DFT results

r2SCAN (Freysoldt) predicts that HfO2 with an O vacancy on a threefold site next to Ti (Δμ(O) = −3 eV) (remark: Fermi level 2 eV below the conduction edge) has a formation energy of the defect of 2.66 eV.

HSE06 gives the complex of 3-fold coordinated F with neighboring Ge and Y in ZrO2 for Δμ(O) = −3.7 eV (remark: Fermi level 2 eV below the conduction edge) a formation energy of the defect of 1.51 eV.